DFT results

With r2SCAN meta-GGA, we obtain for the 9 non-hydroxyl O atoms (those within 4 Å of the defect) at interstitial H (charge +1; as a hydroxyl; nearest metals Zn at 2.6 Å, In at 2.6 Å, In at 2.7 Å, Ga at 3.4 Å and Ga at 3.4 Å) in melt-quenched amorphous InGaZnO$_{4}$ (quench rate 270 K/ps) (remark: not checked against measurements; a learned potential made the glass; without the cell's charged background, about 0.2 eV higher per unit of positive charge) a mean initial-state O 1s core-level shift (CLS) in binding energy vs. the same atoms without the defect of 0.14 eV.